Calculated properties

r2SCAN meta-GGA gives La2Rh4Zn5In (Cmmm) (remark: doubtful: the cell and its end members may not have kept one structure) an excess enthalpy over a mechanical mixture of P6/mmm LaRh2Zn3 and P6/mmm LaRh2In3 of 5.848 meV atom⁻¹.